Calculated properties

amorphous SiO2 surface at a coverage of 4.1 F atoms per nm², C atom (bonded to 3 C and Hf; one of 2 alike) of intact adsorbed Hf(MeCp)2Me(OMe), coverage 0.69 × 10¹⁴ cm⁻²; PBEsol ΔSCF on r2SCAN+rVV10 geometries (remark: its lab check passed, but had no case like this; one small patch, and a learned potential made the glass; the surface is metastable, as it has a lower form; partly dissociated, with a bond stretched by over 18%); C 1s binding energy (referenced to the vacuum level of the adsorbate-free surface, calibrated to one measured line) 290.62 eV
HF-induced splitting of Si(OH)3-OSi(OH)3 (SiO2 model cluster) at its Si–O bond under aqueous conditions, associative pathway, 3 additional explicit waters, etchant concentration 1 mol/L; r2SCAN-D4/SMD//B3LYP-D4 (remark: this method missed its lab check); Gibbs free energy of the reactant complex relative to the separated reactants at 25 °C 1.7 kJ/mol
O interstitial near the interfaces of a Hf0.5Zr0.5O2/SiO2/Si(001) gate stack, 0.1 Å into the amorphous Hf0.5Zr0.5O2 from interface 2, the first interface of SiO2 with Hf0.5Zr0.5O2, bonded to 1 Si + 2 Zr at charge 0, bonded to 1 Si + 2 Zr at charge -2, Fermi level at the VBM of Si, against O2 molecules; HSE06 (remark: one site in one model; the defect moves or rebonds away from this site; not checked against measurements); ΔEf, charge state 0 1.14 eV
pristine Ir(111), C atom (in C8H24N4Ta; bonded to 3 H and N; one of 8 alike) of the adsorbed product of the step Ta(NMe2)5 → Ta(NMe2)4* + NMe2*, coverage 0.98 × 10¹⁴ cm⁻²; r2SCAN ΔSCF on r2SCAN+rVV10 geometries (remark: its lab check passed, but had no case like this; the product may have lower forms); C 1s binding energy (referenced to the Fermi level, calibrated to one measured line) 284.90 eV
polar orthorhombic Hf0.5Zr0.5O2 whose cation sites are 6.25% Al and 3.12% Ti, with 1.56% of the O sites vacant to compensate, σ = 0, Zr15Hf14Al2TiO63 SQS (one configuration), homogeneous P reversal through Pbcm, O anions traversing the metal planes; r2SCAN+rVV10 (remark: not checked against measurements); ferroelectric switching energy barrier 140.0 meV per formula unit; E_reversed − E_initial (dopants fixed in place) 10.6 meV per formula unit; spontaneous polarisation along c, taken as half the switched charge 75.2 μC cm⁻²
O-vacancy–2H complex near the interface of an Al2O3 overlayer on Al0.25Ga0.75N(0001), depth 0.8 Å in a-Al2O3 from interface 1 with the Ga face (0001) of Al0.25Ga0.75N; HISS (remark: one site in one model; the passivant doesn't stay bonded at the defect; includes a wider rearrangement of the stack; its depth differs with its charge; the same calculation in HSE06 missed its lab check); ε(+4/+2) − E_VBM, Al0.25Ga0.75N 2.18 eV
elementary step Mo(C6H6)2* → Mo(C6H6)* + C6H6* on Mo(110) at an O precoverage of 11.4 nm⁻², in-plane cell area 1.75 nm²; harmonic transition-state theory on rev-vdW-DF2 (remark: this method missed its lab check on clean surfaces' barriers; the layer rearranges into a higher form than its reference, and a lower one may exist; the layer has a lower arrangement that the search missed; the path may rise further; only an estimate, as no saddle converged); 300 °C reverse rate constant per site at unit coverages, log10(k/s⁻¹) -0.9
Si(100)-(2×1) with coadsorbed OH and H (one pair per dimer, all OH along one edge of the dimer row), band of the N-C stretch of CH2 bonded to C and N (mixed with the N-C stretch of CH3 bonded to N; the higher in wavenumber of 2 such; 2 modes per cell) at the reacting site after the step O-H* + Hf(NEtMe)4 → O-Hf(NEtMe)3* + HNEtMe, in-plane cell area of 1.2 nm²; PBEsol (remark: not checked against measurements; the product may have lower forms); IR intensity per cell with the field normal to the surface 28 km/mol
hydroxylated monoclinic HfO2(-111), with 2.3 terminal OH and 2.3 bridging OH per nm², reaction O-H* + ZrBr4 → O-ZrBr3* + HBr (first ligand exchange), in-plane supercell area of 1.31 nm²; rev-vdW-DF2//r2SCAN+rVV10 (remark: not checked against measurements); E(separated products) − E(separated reactants) at the best site found -1.51 eV
amorphous In-Ga-Zn-O (In:Ga:Zn = 1:3:6), 42 Zn atoms, sample 5, generated by quenching, no defect introduced; HSE06 on r2SCAN geometries (remark: such values missed their lab check; a learned potential made the glass); mean absolute C_Q(⁶⁷Zn) (all sites) 20.9 MHz; mean absolute ⁶⁷Zn quadrupolar coupling constant C_Q over the 32 sites coordinated by 4 O atoms 20.7 MHz; mean absolute ⁶⁷Zn quadrupolar coupling constant C_Q over the 9 sites coordinated by 5 O atoms 17.2 MHz
Ge-doped antipolar orthorhombic Pbca Hf0.25Zr0.75O2 with 3.12% of the cation sites occupied by Ge, zero external stress, random alloy modelled by one Zr24Hf7GeO64 SQS; r2SCAN+rVV10; average QTAIM atomic charge of Ge 2.48 e; average QTAIM atomic charge of Zr 2.69 e; average QTAIM atomic charge of Hf 2.73 e; average QTAIM atomic charge of O -1.35 e
the reactant complex of the gas-phase protolysis MoOCl2F2 + HF → MoOClF3 + HCl, singlet; ωB97X-D3(BJ); H–Cl distance (bond formed in the reaction) 2.47 Å; H-Cl Mayer bond order (bond formed by the reaction) 0.04
amorphous In-Zn oxide (In:Zn = 2:1), O atom (of a hydroxyl; neighbours Zn at 2.01 Å (which has 5 O), Zn at 2.15 Å (5 O), In at 2.19 Å (6 O); H at 0.965 Å; 0.96 Å from the defect) at interstitial H (charge -1; as a hydroxyl; nearest metals Zn at 2.4 Å, In at 2.5 Å, Zn at 2.8 Å, Zn at 2.8 Å and Zn at 2.9 Å); r²SCAN (remark: not checked against measurements; a learned potential made the glass; it may ionize in a larger cell; metals trap two of the electrons, and in HSE06 such forms are almost never as stable as charge +1; includes a lasting rearrangement of the glass; without the cell's charged background, about 0.2 eV higher per unit of positive charge; with the core hole its sign may differ); initial-state O 1s core-level shift (CLS) from the mean O binding energy in the defect-free film 0.50 eV; change in the atom's initial-state O 1s binding energy on introducing the defect 0.34 eV
free-standing fluorite-type CeO2 (Fm-3m) nanosheet with (111) faces and 5 cation layers, 3 O removed per 51 Å² of each surface, with 2 F added in place of each; r2SCAN+rVV10 (remark: not checked against measurements); E_surf (mean of both faces, relative to the crystal and free HF and H2O at 0 K) -0.4 J/m2; energy relative to the bulk cubic (fluorite, Fm-3m) phase and free HF and H2O at 0 K -129.8 meV per cation; substitution energy per O replaced with 2 F, relative to the clean slab, with HF as reactant and H2O as by-product (negative if exothermic) -1.552 eV; abs. face-to-face vacuum-level offset 0.00 eV; change in ionization potential relative to the bare film (from the bulk VBM, averaged over both surfaces) 1.04 eV
monoclinic ZrO2 (P21/c), Cl on O's site next to Y on Zr's site, charge 0, on the O site with 3 Zr at 2.05 to 2.16 Å; r²SCAN (remark: such values missed their lab check); average change in oxygen 1s binding energy from its perfect-crystal value for 2 atoms 3.5 Å from the defect center (initial-state approximation) -0.06 eV; initial-state O 1s core-level binding energy shift relative to the pristine crystal for an atom 3.6 Å from the defect center 0.18 eV; initial-state O 1s ΔBE referenced to the defect-free host (1 atom, distance to defect center 3.9 Å, algebraic minimum over 2 nonequivalent sites at that distance) -0.15 eV; O 1s BE(defective) − BE(pristine), initial state only, single atom, higher-valued of 2 kinds of site at 3.9 Å from the defect centre 0.04 eV; initial-state O 1s core-level binding energy shift relative to the pristine crystal for an atom 4.7 Å from the defect center 0.17 eV; initial-state O 1s core-level binding energy shift relative to the pristine crystal for an atom 4.9 Å from the defect center 0.39 eV
amorphous In-Ga-Zn-O (In:Ga:Zn = 1:4:1), Ga atom (bonded to 4 O; 3.52 Å from the defect) at an O vacancy holding one H (charge -1; as H on metal; the missing O was bonded to 3 Ga; nearest metals Ga at 1.7 Å, Ga at 1.7 Å, Ga at 1.7 Å, Ga at 3.5 Å and Ga at 3.7 Å); LAK on r2SCAN geometries (remark: such values missed their lab check; a learned potential made the glass; metals trap two of the electrons, and in HSE06 such forms are almost never as stable as charge +1); ⁷¹Ga quadrupole coupling C_Q (eQV_zz/h) 20.7 MHz
reaction Ni(dmap)2(g) + 2 SiH3N(CH3)2(g) → NiSi2(s) + Hdmap(g) + CH3N(CH3)CH2C(CH3)O(g) + 2 HN(CH3)2(g) + 2 H2(g), Hdmap: 1-dimethylamino-2-propanol, dmap: 1-dimethylamino-2-propoxide; RPBE//rev-vdW-DF2 (remark: this method missed its lab check, putting depositions too far uphill); ΔE_elec of reaction -1.41 eV; thermodynamic driving force as ΔG of reaction at 200 °C, each gas at 1 bar -3.62 eV; thermodynamic driving force as ΔG of reaction at 300 °C, each gas at 1 bar -4.07 eV; thermodynamic driving force as ΔG of reaction at 400 °C, each gas at 1 bar -4.52 eV
gaseous Ga(NEt2), name: (diethylamido)gallium; binary-encounter-Bethe (BEB) theory on G0W0 levels//ωB97X-D3(BJ) (remark: this method missed its lab check); peak value of the total electron ionisation cross-section Q_ion 17.9 Å²
amorphous In-Ga-Zn-O (In:Ga:Zn = 10:1:1), O atom (bonded to 4 In; 2.96 Å from the defect) at interstitial H (charge +1; as a hydroxyl; nearest metals Zn at 2.5 Å, In at 2.8 Å, In at 2.9 Å, In at 3.0 Å and In at 3.0 Å); LAK on r2SCAN geometries (remark: such values missed their lab check; a learned potential made the glass; the structure isn't a minimum in HSE06; includes a lasting rearrangement of the glass); ¹⁷O QCC (C_Q) -2.41 MHz
tungsten mononitride (Pm-3m, No. 221), Br trapped at a vacancy of N, Br adjacent to 4 W and 8 N, including the cost of creating the vacancy, HBr as Br source with H2 as by-product, elemental reservoir for the removed N; r²SCAN (remark: not checked against measurements; the small cell strains the trapped impurity, raising its energy); energy of solution ΔE_sol (ZPE not included) 5.94 eV; zero-point-corrected energy of solution ΔE_sol 5.96 eV
a-Si3N4 with coverages of 4.3 nm⁻² for F and 4.3 nm⁻² for NH, etch step H(g) → H (on the site's neighbour N), with none of the surface's bonds parted (the first reaction of H• near the Si-N back bond (to *NH) of (*N)2(*NH)SiF), near the site: one N that starts bonded to H at 1.01, Si at 1.69 and Si at 1.71 Å, 1.16 nm² cell; HSE06-D3(BJ)//r2SCAN+rVV10 with a ωB97M-V cluster correction (remark: r2SCAN+rVV10 missed its lab check on barriers; another bond may react more easily; its edge-sharing tetrahedra may be unusually reactive; one patch of a glass that a learned potential made; one site of one small amorphous model; semilocal DFT tends to lower or remove radicals' barriers; the surface is metastable, as it has a lower form); E(TS) − E(adsorbed reactants) 0.96 eV; TS energy relative to isolated reactants 0.98 eV; effective activation energy Ea,eff (greatest rise from any state to any later state) 0.98 eV
orthorhombic (Pca2_1) Hf0.5Zr0.5O2(001) ferroelectric capacitor with W(110) electrodes at zero bias, 8 cation planes thick, ordered alloy, bcc W strained to fit the film, abrupt single-domain model, polarization counted from cubic fluorite, with V in place of all the outermost cations and 1/2 O added for each outermost cation at its top interface, polarized toward the top interface; r2SCAN+rVV10 (remark: not checked against measurements; sensitive to spin); change in electron barrier height at the top interface relative to the stoichiometric interface 0.50 eV
CoAl (Pm-3m), in shear on (110) along [1-11], other stresses relaxed; r²SCAN (remark: run without spin, though a magnetic state lies lower at the highest stress); Cauchy shear stress τ under 1.4% shear deformation 1.73 GPa; Cauchy shear stress τ under 3.5% shear deformation 4.16 GPa; Cauchy shear stress τ under 7% shear deformation 7.66 GPa; Cauchy shear stress τ under 10.5% shear deformation 10.6 GPa; Cauchy shear stress τ under 14% shear deformation 13.0 GPa; Cauchy shear stress τ under 17.5% shear deformation 14.6 GPa
CpRu(CO)2(C2H5)(ads) → CpRu(CO)2(CHCH3)(ads) + H(ads) on Ru(10-15) at a CO precoverage of 8.9 nm⁻², in-plane cell area 1.69 nm²; harmonic transition-state theory on RPBE//rev-vdW-DF2 (remark: may be too fast, as any rise to the separated fragments isn't counted; the reactant is unbound in this method, so this means little); log₁₀ of the forward rate constant kf (s⁻¹) at 200 °C 13.0; log₁₀ of the forward rate constant kf (s⁻¹) at 300 °C 13.1; log₁₀ of the forward rate constant kf (s⁻¹) at 400 °C 13.1